Calculated properties

the reaction Ti(CH3CH(CH3)OH)N* → TiN* + CH3CH(CH3)OH* on N/Ti-terminated TiN(100)
functional: harmonic transition-state theory on optB88-vdW//rev-vdW-DF2
remark: the same calculation in rev-vdW-DF2 missed its lab check on barriers
lg(k_fwd/s⁻¹) at 200 °C: 7.5
lg(k_fwd/s⁻¹) at 300 °C: 8.3
lg(k_fwd/s⁻¹) at 400 °C: 8.9
log10 of the reverse reaction rate per site in s⁻¹ at unit coverages and 300 °C: 12.1

monoclinic GaInO₄Zn (space group P2/m, #10), N substituting for O complexed with F substituting for O, with its cations ordered, in its lowest form at each charge
functional: r²SCAN
remark: the pair may not be bound; its two charges lie on unlike sites or axes; one charge would lose its carrier to a band; not checked against measurements
transition level (+/3+) above E_v: -0.54 eV
shift per unit pressure of the (+3/+1) defect level measured from the valence band edge, E_T − E_V: -39 meV/GPa
d(E_C − E_T)/dp, +3/+1 level: 59 meV/GPa